Simulation summary

Ge-alloyed polar Pca2₁ Hf0.5Zr0.5O2 with Ge on 6.25% of cation sites, (001) epitaxial film, 0% biaxial strain, alloy modeled by one Hf15Zr15Ge2O64 SQS | r2SCAN+rVV10 | effective coordination number of Ge: 5.6 | mean bond length of Ge: 1.922 Å | effective coordination number of Hf: 6.5 | mean bond length of Hf: 2.120 Å | effective coordination number of Zr: 6.6 | mean bond length of Zr: 2.138 Å